{"compound": "tetragonal ZrAgGe(001) surface", "space_group": "I4/mmm", "system": "21.5 Å film", "method": "GGA-PBE", "density of states N(E) averaged over approximately E_F ± 0.2 eV [states/eV per atom]": 0.414}
{"compound": "Hf2Ti2CN", "space_group": "Cmmm", "method": "GGA-PBE", "density of states N(E) averaged over approximately E_F ± 0.2 eV [states/eV per atom]": 0.536}
{"compound": "orthorhombic TaNbWC3", "space_group": "Imm2", "method": "RPBE", "density of states N(E) averaged over approximately E_F ± 0.2 eV [states/eV per atom]": 0.402}
{"compound": "WPI", "space_group": "P63mc", "system": "sheet, 2 layers", "method": "PBE+D3(BJ)", "density of states N(E) averaged over approximately E_F ± 0.2 eV [states/eV per atom]": 0.497}
{"compound": "NbIr3", "system": "thin (111)-oriented layer, about 9 Å thick", "method": "GGA-PBEsol", "density of states N(E) averaged over approximately E_F ± 0.2 eV [states/eV per atom]": 0.839}
{"compound": "pyrite-type PtBi2", "space_group": "Pa-3", "system": "(001) surface, 10.1 Å film", "method": "r²SCAN", "density of states N(E) averaged over approximately E_F ± 0.2 eV [states/eV per atom]": 0.404}
{"compound": "In2Ga2P3Bi", "space_group": "Cm", "method": "r²SCAN", "remark": "doubtful", "density of states N(E) averaged over approximately E_F ± 0.2 eV [states/eV per atom]": 0.046}
{"compound": "Mg5Au", "space_group": "R32", "system": "(10-10) surface, 4.6 Å film", "method": "r²SCAN", "density of states N(E) averaged over approximately E_F ± 0.2 eV [states/eV per atom]": 0.511}
{"compound": "Co3Ga", "space_group": "P63/mmc", "system": "(0001) surface, 6.1 Å film", "method": "WC", "density of states N(E) averaged over approximately E_F ± 0.2 eV [states/eV per atom]": 1.268, "spin polarization around the Fermi energy [%]": -69.03, "maximum local spin moment [Bohr magnetons]": 1.561}
{"compound": "BaFe2S4", "space_group": "I4/m", "system": "(100) surface, 10.9 Å film", "method": "r²SCAN", "remark": "doubtful", "density of states N(E) averaged over approximately E_F ± 0.2 eV [states/eV per atom]": 0.874}
{"compound": "monoclinic TiPdSi2", "space_group": "P21/m", "method": "GGA-PBE", "density of states N(E) averaged over approximately E_F ± 0.2 eV [states/eV per atom]": 0.355}
{"compound": "Ta2VC3", "system": "thin (001)-oriented layer, about 14 Å thick ({110} on the underlying cubic axes)", "method": "GGA-PBE", "density of states N(E) averaged over approximately E_F ± 0.2 eV [states/eV per atom]": 0.593}
{"compound": "B20 manganese monosilicide(001) surface", "system": "4.5 Å film", "method": "LDA", "density of states N(E) averaged over approximately E_F ± 0.2 eV [states/eV per atom]": 0.686, "spin polarization around the Fermi energy [%]": -31.49, "maximum local spin moment [Bohr magnetons]": 2.791}
{"compound": "Nb2C", "system": "(10-10) film, about 8 Å thick", "method": "WC", "density of states N(E) averaged over approximately E_F ± 0.2 eV [states/eV per atom]": 0.864}
{"compound": "alpha-titanium monoxide", "space_group": "C2/m", "method": "r²SCAN", "density of states N(E) averaged over approximately E_F ± 0.2 eV [states/eV per atom]": 0.345}
{"compound": "body-centered cubic gold", "method": "GGA-PBE", "density of states N(E) averaged over approximately E_F ± 0.2 eV [states/eV per atom]": 0.294, "average electron speed at the Fermi level [10⁵ m/s]": 13.67}
{"compound": "orthorhombic Hf2GaSi", "space_group": "Pmn21", "method": "GGA-PBE", "density of states N(E) averaged over approximately E_F ± 0.2 eV [states/eV per atom]": 0.452}
{"compound": "orthorhombic V2RuCoGe2(100) surface", "space_group": "Pmn21", "system": "7.6 Å film", "method": "GGA-PBEsol", "density of states N(E) averaged over approximately E_F ± 0.2 eV [states/eV per atom]": 0.905}
{"compound": "delta′-Ti2N", "space_group": "I41/amd", "system": "(001) surface, 8.8 Å film", "method": "r²SCAN", "density of states N(E) averaged over approximately E_F ± 0.2 eV [states/eV per atom]": 0.487}
{"compound": "tetragonal W2MoSi6(110) surface", "space_group": "I4/mmm", "system": "4.5 Å film", "method": "GGA-PBEsol", "density of states N(E) averaged over approximately E_F ± 0.2 eV [states/eV per atom]": 0.691}
{"compound": "orthorhombic FeCoNi(010) surface", "space_group": "Imm2", "system": "7.0 Å film", "method": "LDA", "remark": "doubtful", "density of states N(E) averaged over approximately E_F ± 0.2 eV [states/eV per atom]": 1.311}
{"compound": "hexagonal Pd2BiSb(11-20) surface", "space_group": "P-6m2", "system": "6.3 Å film", "method": "PW91", "density of states N(E) averaged over approximately E_F ± 0.2 eV [states/eV per atom]": 0.698}
{"compound": "CaF2-type nickel disilicide(111) surface", "system": "18.9 Å film", "method": "GGA-PBE", "density of states N(E) averaged over approximately E_F ± 0.2 eV [states/eV per atom]": 0.321}
{"compound": "ordered Sn0.5Ge0.25Si0.25", "system": "thin (010)-oriented layer, about 8 Å thick (on the ordered crystal's own axes), with C for the outermost Ge", "method": "r²SCAN", "remark": "doubtful", "density of states N(E) averaged over approximately E_F ± 0.2 eV [states/eV per atom]": 0.311}